First-principles data

r²SCAN+rVV10 run on Cd4SeS3 (Pmn2_1, #31) finished: lattice thermal conductivity along the most conductive direction at 300 K (BTE, r2SCAN) = 5.97 W m-1 K-1, increase in lattice thermal conductivity on isotopic purification at 300 K (dispersion-corrected r2SCAN) = 2.0 %
r²SCAN+rVV10 run on Ga5As3Se3 (Pmm2, #25) finished: lattice thermal conductivity along the most conductive direction at 300 K (BTE, r2SCAN) = 14.80 W m-1 K-1
DFT-r2SCAN run on PdSe2 (C2/c) finished: lattice thermal conductivity along the most conductive direction at 300 K (BTE, r2SCAN) = 11.47 W m-1 K-1
DFT-r2SCAN run on Na2MgSiO4 (Pc, #7) finished: lattice thermal conductivity along the most conductive direction at 300 K (BTE, r2SCAN) = 7.38 W m-1 K-1
DFT-r2SCAN run on Mg2Co3AlS8 (R-3m) finished: lattice thermal conductivity along the most conductive direction at 300 K (BTE, r2SCAN) = 18.73 W m-1 K-1, increase in κL from natural abundance to isotopically pure at 300 K in r2SCAN = 1.43 %
DFT-r2SCAN run on perovskite barium stannate finished: lattice thermal conductivity along the most conductive direction at 300 K (BTE, r2SCAN) = 8.45 W m-1 K-1
r²SCAN+rVV10 run on BiInS3 (Pnma, #62), temperature: 300 finished: lattice thermal conductivity along the most conductive direction at 300 K (BTE, r2SCAN) = 2.50 W m-1 K-1, average lattice thermal conductivity κL at 300 K without isotope scattering (Boltzmann transport equation, r2SCAN) = 1.53 W m-1 K-1, relative weight of four-phonon processes in the scattering of heat-conducting phonons at 300 K (r2SCAN Boltzmann transport) = 7.4 %, phonon mean-free-path at a normalised accumulated thermal conductivity of 0.5 at 300 K (Peierls–Boltzmann equation, r²SCAN) = 19.7 nm, lattice thermal conductivity along the a axis at 300 K from the Boltzmann transport equation with r2SCAN = 1.15 W m-1 K-1, phonon thermal conductivity along b at 300 K from r²SCAN Boltzmann transport calculations = 2.50 W m-1 K-1
DFT-r2SCAN run on Li2MgSnS4 (I-4, #82) finished: lattice thermal conductivity along the most conductive direction at 300 K (BTE, r2SCAN) = 10.96 W m-1 K-1, increase in κL from natural abundance to isotopically pure at 300 K in r2SCAN = 4.4 %
DFT-r2SCAN run on magnesium hafnate (R3c, #161) finished: lattice thermal conductivity along the most conductive direction at 300 K (BTE, r2SCAN) = 13.54 W m-1 K-1, increase in κL from natural abundance to isotopically pure at 300 K in r2SCAN = 0.84 %
DFT-r2SCAN run on zinc-blende ZnTe finished: lattice thermal conductivity along the most conductive direction at 300 K (BTE, r2SCAN) = 19.22 W m-1 K-1
DFT-r2SCAN run on scandium(III) sulfide (Fddd, #70), temperature: 300 finished: lattice thermal conductivity along the most conductive direction at 300 K (BTE, r2SCAN) = 5.49 W m-1 K-1, average lattice thermal conductivity κL at 300 K without isotope scattering (Boltzmann transport equation, r2SCAN) = 5.33 W m-1 K-1, four-phonon contribution to the total scattering rate of heat-carrying phonons at 300 K (r2SCAN) = 3.61 %, phonon mean-free-path at a normalised accumulated thermal conductivity of 0.5 at 300 K (Peierls–Boltzmann equation, r²SCAN) = 60.0 nm, lattice thermal conductivity along the a axis at 300 K from the Boltzmann transport equation with r2SCAN = 5.33 W m-1 K-1, phonon thermal conductivity along b at 300 K from r²SCAN Boltzmann transport calculations = 5.49 W m-1 K-1
DFT-r2SCAN run on MgZn2Te3 (Cc, #9) finished: lattice thermal conductivity along the most conductive direction at 300 K (BTE, r2SCAN) = 12.70 W m-1 K-1
r²SCAN+rVV10 run on MgCdZn2Te4 (I-42m) finished: lattice thermal conductivity along the most conductive direction at 300 K (BTE, r2SCAN) = 6.53 W m-1 K-1
DFT-r2SCAN run on Mg3WN4 (Pmn2_1, #31) finished: lattice thermal conductivity along the most conductive direction at 300 K (BTE, r2SCAN) = 40.54 W m-1 K-1
DFT-r2SCAN run on CuInSiTe4 (I-4) finished: lattice thermal conductivity along the most conductive direction at 300 K (BTE, r2SCAN) = 5.32 W m-1 K-1
DFT-r2SCAN run on HgZnSeS (R3m) finished: lattice thermal conductivity along the most conductive direction at 300 K (BTE, r2SCAN) = 2.34 W m-1 K-1
DFT-r2SCAN run on cubic magnesium peroxide finished: lattice thermal conductivity along the most conductive direction at 300 K (BTE, r2SCAN) = 39.42 W m-1 K-1, increase in κL from natural abundance to isotopically pure at 300 K in r2SCAN = 6.5 %
DFT-r2SCAN run on Al4TiO8 (C2/m, #12) finished: lattice thermal conductivity along the most conductive direction at 300 K (BTE, r2SCAN) = 30.79 W m-1 K-1
DFT-r2SCAN run on geikielite (magnesium titanate) finished: lattice thermal conductivity along the most conductive direction at 300 K (BTE, r2SCAN) = 12.29 W m-1 K-1, increase in κL from natural abundance to isotopically pure at 300 K in r2SCAN = 1.13 %
r²SCAN+rVV10 run on SnSiTe3 (P2_1/c, #14), temperature: 300 finished: lattice thermal conductivity along the most conductive direction at 300 K (BTE, r2SCAN) = 0.63 W m-1 K-1, average lattice thermal conductivity κL at 300 K without isotope scattering (Boltzmann transport equation, r2SCAN) = 0.42 W m-1 K-1, relative weight of four-phonon processes in the scattering of heat-conducting phonons at 300 K (r2SCAN Boltzmann transport) = 19.0 %, phonon mean-free-path at a normalised accumulated thermal conductivity of 0.5 at 300 K (Peierls–Boltzmann equation, r²SCAN) = 3.5 nm, lattice thermal conductivity along the a axis at 300 K from the Boltzmann transport equation with r2SCAN = 0.27 W m-1 K-1, phonon thermal conductivity along b at 300 K from r²SCAN Boltzmann transport calculations = 0.32 W m-1 K-1
r²SCAN+rVV10 run on InSiAs (Imm2, #44) finished: lattice thermal conductivity along the most conductive direction at 300 K (BTE, r2SCAN) = 22.25 W m-1 K-1
r²SCAN+rVV10 run on Sn3Se4 (Pbam, #55), temperature: 300 (remark: without scattering by electrons) finished: lattice thermal conductivity along the most conductive direction at 300 K (BTE, r2SCAN) = 1.82 W m-1 K-1, average lattice thermal conductivity κL at 300 K without isotope scattering (Boltzmann transport equation, r2SCAN) = 1.12 W m-1 K-1, lattice thermal conductivity along the a axis at 300 K from the Boltzmann transport equation with r2SCAN = 0.78 W m-1 K-1, phonon thermal conductivity along b at 300 K from r²SCAN Boltzmann transport calculations = 0.73 W m-1 K-1, c-axis lattice thermal conductivity at 300 K from the Boltzmann transport equation with r2SCAN = 1.82 W m-1 K-1
r²SCAN+rVV10 run on CsK2Ag3As2 (R-3m, #166) finished: lattice thermal conductivity along the most conductive direction at 300 K (BTE, r2SCAN) = 1.15 W m-1 K-1
DFT-r2SCAN run on dolomite-type MgSn(BO3)2 finished: lattice thermal conductivity along the most conductive direction at 300 K (BTE, r2SCAN) = 17.71 W m-1 K-1
DFT-r2SCAN run on Cu2SiTe3 (Cc, #9) finished: lattice thermal conductivity along the most conductive direction at 300 K (BTE, r2SCAN) = 6.35 W m-1 K-1
r²SCAN+rVV10 run on hafnium diselenide (P-3m1, #164) finished: lattice thermal conductivity along the most conductive direction at 300 K (BTE, r2SCAN) = 11.48 W m-1 K-1
DFT-r2SCAN run on RuAs4 (C222_1, #20) finished: lattice thermal conductivity along the most conductive direction at 300 K (BTE, r2SCAN) = 13.74 W m-1 K-1
DFT-r2SCAN run on SrSi6N8 (Imm2, #44) finished: lattice thermal conductivity along the most conductive direction at 300 K (BTE, r2SCAN) = 17.22 W m-1 K-1
DFT-r2SCAN run on Zn5TeSe4 (I-4, #82), temperature: 300 finished: lattice thermal conductivity along the most conductive direction at 300 K (BTE, r2SCAN) = 12.84 W m-1 K-1, average lattice thermal conductivity κL at 300 K without isotope scattering (Boltzmann transport equation, r2SCAN) = 13.06 W m-1 K-1, relative weight of four-phonon processes in the scattering of heat-conducting phonons at 300 K (r2SCAN Boltzmann transport) = 14.1 %, phonon mean-free-path at a normalised accumulated thermal conductivity of 0.5 at 300 K (Peierls–Boltzmann equation, r²SCAN) = 154.9 nm, lattice thermal conductivity along the a axis at 300 K from the Boltzmann transport equation with r2SCAN = 12.84 W m-1 K-1, phonon thermal conductivity along b at 300 K from r²SCAN Boltzmann transport calculations = 12.84 W m-1 K-1
r²SCAN+rVV10 run on chalcopyrite MgSnAs2 (I-42d, #122) finished: lattice thermal conductivity along the most conductive direction at 300 K (BTE, r2SCAN) = 13.43 W m-1 K-1, increase in lattice thermal conductivity on isotopic purification at 300 K (dispersion-corrected r2SCAN) = 1.96 %
DFT-r2SCAN run on SrCaGe (Pnma, #62) finished: lattice thermal conductivity along the most conductive direction at 300 K (BTE, r2SCAN) = 1.90 W m-1 K-1, increase in κL from natural abundance to isotopically pure at 300 K in r2SCAN = 1.67 %
r²SCAN+rVV10 run on RuAsTe (P2_1/c, #14) finished: lattice thermal conductivity along the most conductive direction at 300 K (BTE, r2SCAN) = 25.77 W m-1 K-1